At the r2SCAN level, GdTh2Si6 (P6/mmm) shows a net moment of 0.00 μB per atom.
According to r2SCAN+rVV10, AlAsO3 (P-31m) has a net moment of 0.00 μB per atom.